Calculated properties

Calculations on a two-Si-backed N dangling-bond trap near the Si2N2O-on-Si(001) interface (0.9 Å into the amorphous Si2N2O from interface 1, total charge +1, reaction: N-H → bare N + H in a nearby bond) with r2SCAN meta-GGA (remark: one path at one site in one model; not checked against measurements) yield a transition-state energy relative to the neutral passivated site and a hole at the Si valence-band maximum of 2.59 eV and an energy of the final state relative to the neutral passivated site alone and a hole at the valence-band edge of Si of 2.04 eV.